Computed values

crystal; symmetry; measured; functional; birefringence; index of refraction (n)
zinc orthosilicate; I-42m; Zn2SiO4 (willemite, R-3): size of the birefringence 0.03 (at 589 nm), refractive index 1.69 (at 589 nm); r2SCAN, of the electrons alone, at long wavelengths; 0.011; 1.742
Sn4Rb2TeCl8; I4/m; -; HSEsol, of the electrons alone, at long wavelengths; 0.437; 1.978